Calculated properties

* HfBr4 [C2/c, no. 15]: rev-vdW-DF2 (remark: has imaginary modes) energy of a P2/c polymorph relative to this structure 0.000 eV atom⁻¹
* bare TiN(100), reaction Ru(tmm)(CO)3 → Ru(tmm)(CO)2* + CO* (Ru(tmm)(CO)3 = tricarbonyl(trimethylenemethane)ruthenium) at a full inhibitor layer of butanal (bound by butanal → C4H7O* + ½ H2; 5.6 per nm²), 1.78 nm² cell: rev-vdW-DF2//r2SCAN+rVV10 (remark: not checked against measurements; a higher saddle may lie on the way; from a constrained structure, not a true saddle; its electronic state is in doubt; the inhibitors move aside, over an unknown barrier) activation barrier relative to the adsorbed state 2.66 eV
* Cl_O in orthorhombic Hf0.5Zr0.5O2 between TiN(111) electrodes with 5.6 extra O per nm², 1.6 Å from the outermost atomic plane of the electrode at interface 2, coordinated by 3 Ti and 1 Zr, 6.3×10¹³ cm⁻²: PBEsol (remark: one site in one model) number of electrons transferred from the defect to the electrode (Bader) 0.45, chlorine Bader charge -0.79 e
* Si(100)-(2×1):Cl with Cl–Si–Si–Cl dimers, C atom (in C2H4O; bonded to H, O and C, and to Si of the surface) of reacted MeCHO (inserted into a surface Si-Si bond), adsorbed at a surface density of 0.85 × 10¹⁴ per cm²: r2SCAN ΔSCF on r2SCAN+rVV10 geometries (remark: not checked against measurements; other products may be lower) core-level C 1s binding-energy shift (relative to C bonded to H, O and C in gaseous MeCHO) -3.14 eV, initial-state part of the C 1s shift (relative to C bonded to H, O and C in gaseous MeCHO) -0.01 eV, final-state (screening) part of the C 1s shift (relative to C bonded to H, O and C in gaseous MeCHO) -3.13 eV
* amorphous SiO2 with 4.1×10¹⁴ OH/cm², reaction O-H* + MoO2Cl2 → O-MoO2Cl* + HCl at a full inhibitor layer of pinacolborane (bound by HBpin + H* → BC6H12O2* + H2; 2.8 per nm²), less one molecule per cell,, surface cell area 1.45 nm², p = 10 Pa: transition-state theory on r2SCAN+rVV10 (remark: not checked against measurements; one patch of a glass that a learned potential made; the slab has a lower form; with estimated vibrations) log10 of the desorption rate constant of the gaseous product in s⁻¹ at 400 °C 12.9, log10 of the reaction probability at 400 °C -5.0
* TiNi2Cu [Pmmn, no. 59], a < b setting: RPBE + Boltzmann transport (remark: the same calculation in r2SCAN missed its lab check) phonon-limited electrical resistivity along a at 295 K 11.4 μΩ cm, ρ_ph along the b axis at 295 K 13.5 μΩ cm, ρ_ph along the c axis at 295 K 29.7 μΩ cm, phonon-limited electrical resistivity at 295 K, averaged over directions 15.4 μΩ cm
* hydroxyl-covered (0001) face of alpha-Al2O3 bearing 15.3 bridged OH groups per square nanometre, adsorbed product of the step O-H* + B2H6 → O-B2H5* + H2, adsorbed at a surface density of 0.73 × 10¹⁴ per cm²: r2SCAN on r2SCAN+rVV10 geometries (remark: the product may have lower forms) adsorbate-induced vacuum level shift relative to the adsorbate-free surface 0.46 eV
* gaseous CuCp(C2Me2), name: (2-butyne)(cyclopentadienyl)copper: r2SCAN-D4//ωB97X-D3(BJ) (remark: not checked against measurements) VIE 6.77 eV, adiabatic ionization potential 6.73 eV
* uncovered (111) face of iridium, Cl atom (in Cl3MoO; bonded to Mo) of reacted MoOCl4 (split into Cl3MoO (on Ir) and Cl (on Ir)), adsorbed at a surface density of 0.98 × 10¹⁴ per cm²: r2SCAN ΔSCF on r2SCAN+rVV10 geometries (remark: its lab check passed, but had no case like this; other products may be lower; a charge-transfer final state, so the main line may lie higher) chlorine 2p3/2 electron binding energy below the Fermi level after calibration against a single experimental peak 197.98 eV
* a free-standing (100) film of 6 cation layers cut from polar orthorhombic (Pca21) HfO2, polar axis c, with 2 × (O added as a peroxide) on each face per 25 Å² cell: r2SCAN+rVV10 (remark: the same calculation in HSE06 missed its lab check; the k-mesh can miss a band edge) IP (bulk VBM, average of both sides) 9.13 eV
* gaseous TiCl3(NMe2)⁻, doublet, anion of: trichloro(dimethylamido)titanium: ωB97X-D3(BJ) Hirshfeld charge of the titanium atom 0.30 e, Hirshfeld charge per Cl atom -0.35 e, Hirshfeld charge on the NMe2 ligand -0.25 e, Hirshfeld spin population on the Ti atom 0.91, unpaired spin population on each chlorine from Hirshfeld analysis 0.03, Hirshfeld spin on the dimethylamide ligand 0.02
* gas-phase dissociative electron attachment e⁻ + SnMeF3 → SnMeF2 + F⁻: r2SCAN-D4//ωB97X-D3(BJ) (remark: not checked against measurements) thermochemical threshold at 0 K 1.50 eV
* gas-phase ion-pair formation e⁻ + ZnH(NMe2) → Zn(NMe2)⁺ + H⁻ + e⁻: ωB97M-V//ωB97X-D3(BJ) (remark: not checked against measurements) thermochemical threshold at 0 K 10.03 eV
* aqueous-phase scission of the silicon–oxygen bond in Si(OSiH3)2F-OSiH3 (a molecular model for SiO2) by the NH2O⁻ ion, 1 M etchant, 3 more waters treated explicitly, associative channel: LC-ωPBE-D3(BJ)/SMD//B3LYP-D4 (remark: this method missed its lab check) relative Gibbs energy of the pre-reactive complex (25 °C, separated reactants as zero) 25.6 kJ/mol, Gibbs free energy difference ΔG at 25 °C of transition state 1 (Si-O formation accompanied by H transfer) with respect to the sum of the isolated reactants 45.8 kJ/mol, ΔG(INT1, adduct) at 25 °C relative to separated reactants -31.7 kJ/mol, Gibbs energy of the Si–O bond-forming transition state (TS2) at 25 °C measured from the reactants at infinite separation 9.5 kJ/mol, relative free energy at 25 °C of the adduct formed as the second intermediate, with the sum of the isolated reactants set to zero -11.3 kJ/mol, ΔG(separated reactants → Si-O cleavage TS3) at 25 °C 25.2 kJ/mol
* W(110) without adsorbates, one impact of a neutral 25 eV Cl atom, incidence ⊥ surface, top-layer W 0.87 Å off the incident axis, another W 0.84 Å off it at depth 2.1 Å, slab T = 0 K, depth from the top host atom (+ below, − above): r2SCAN molecular dynamics (remark: one trajectory, not a mean) total kinetic energy of the slab atoms after 31.5 fs 7.88 eV, total kinetic energy of the slab atoms after 38.7 fs 8.21 eV, total kinetic energy of the slab atoms after 45.4 fs 7.42 eV, total kinetic energy of the slab atoms after 51.7 fs 5.88 eV, total kinetic energy of the slab atoms after 58.2 fs 4.92 eV, total kinetic energy of the slab atoms after 64.8 fs 4.80 eV
* zinc-blende InP [F-43m], vacancy of In next to a vacancy of P, in its lowest form at each charge: DD-r2SCAN Ω_rel for q = +1 with E_F at the valence-band maximum 4.7 Å3, relaxation volume for q = +1, E_F at the CBM 18.7 Å3, biaxial strain coefficient of the defect formation energy ((001) plane, tensile positive), lowest value over all orientations, charge state +1, Fermi energy at the valence-band edge -46 meV/%, maximum dE_f/dε over defect orientations for biaxial tensile strain in the (001) plane, q = +1, E_F at the VBM -5 meV/%, strain derivative of the defect formation energy for uniaxial stress along [110] (tensile strain positive), charge state +1, E_F at the VBM, minimum over defect orientations -38 meV/%, max. dE_f/dε over orientations (uniaxial stress ∥ [110], tensile ε > 0, q = +1, E_F = E_VBM) 2 meV/%
* B at a subsurface interstitial site of Al-terminated RuAl(100), 1.4 B/nm², most stable site at depth ≤ 2.15 Å: RPBE on rescaled rev-vdW-DF2 geometries (remark: the same calculation in rev-vdW-DF2 missed its lab check on pure metals; metastable, as a structure with a displaced host atom lies lower) formation energy of absorbed B from gas-phase BH3 with 3/2 H2(g) as by-product (negative means exothermic) 0.55 eV, energy relative to adsorbed B -0.27 eV
* low-density non-crystalline InGaZnO4 (mass density 5.24 g/cm³), O atom (bonded to 1 In, 1 Ga and 1 Zn at 1.80 to 2.19 Å), melt-quench model no. 5, without defects: LAK on r2SCAN geometries (remark: such values missed their lab check; a learned potential made the glass) ¹⁷O quadrupolar coupling constant C_Q -3.06 MHz
* Ge(100)-(2×1), with one OH and one H on each dimer, and every OH on the same side of the row, band of the Ge-O stretch of OH bonded to Ge (one mode per cell) at the reacting site before the step O-H* + MoO2Cl2 → O-MoO2Cl* + HCl, 1.3 nm² cell: rev-vdW-DF2 avg. bond length (stretching bonds) 1.821 angstrom
* GeF(OH)⁺ + F + 2e⁻ channel in electron ionization of gaseous GeF2(OH): B2GP-PLYP-D3(BJ)//ωB97X-D3(BJ) (remark: not checked against measurements) thermochemical threshold at 0 K 13.50 eV
* pair of neutral Sb and Au atoms in vacuum, head-on impact, CM-frame energies, lowest electronic state obtained: scalar-relativistic LDA (remark: not checked against measurements) apsis of the collision at 1000 eV 0.765 angstrom, apsis of the collision at 3000 eV 0.563 angstrom
* Pca2₁ HfO2 with an uncompensated oxygen-vacancy concentration of 3.12% of the O sublattice, +2% biaxially strained single-domain (111) film, Hf32O62 cell, axes 1 and 3 along the long axis and the fluorite-referenced polarization, respectively: r2SCAN (remark: not checked against measurements) piezoelectric charge constant d33,f of a clamped film, perpendicular to the film plane -0.98 pm/V
* gaseous PHF, name: fluorohydridophosphorus: B2GP-PLYP-D3(BJ)//ωB97X-D3(BJ) (remark: not checked against measurements) VIE 9.49 eV, adiabatic ionization potential 9.36 eV, VEA 0.79 eV, electron affinity E(optimized neutral) − E(optimized anion) 0.92 eV, VDE of the anion 1.03 eV
* the gas-phase dissociative ionization e⁻ + HfF4(py) → HfF3(py)⁺ + F + 2 e⁻, py: pyridine: ωB97M-V//ωB97X-D3(BJ) (remark: not checked against measurements) thermochemical threshold at 0 K 12.21 eV